Computed values

Si(111), with one H on each top Si atom, etch step (*Si)3SiH + HF(g) + NH3(g) → (*Si)3SiF + H2(g) + NH3(g) (HF replacing H, with NH3 as the proton's relay), 1.15 nm² cell by ωB97M-V//r²SCAN+rVV10 (remark: not checked against measurements) -> co-adsorption energy of both molecules before reaction (negative if bound) -0.79 eV, reaction energy (from the separated reactants to the separated products) -0.94 eV, reaction energy (from the separated reactants to the adsorbed products, before desorption) -1.16 eV, desorption energy of both gaseous products 0.22 eV